formula, space group, system, functional, calculated band gap [eV]
SrPbC4N4S4, C2, in the BaPbC4N4S4 lattice, DD-r2SCANH, 5.03
Li3SbS4, P-43m, +1% (001) biaxial strain, HISS, 2.74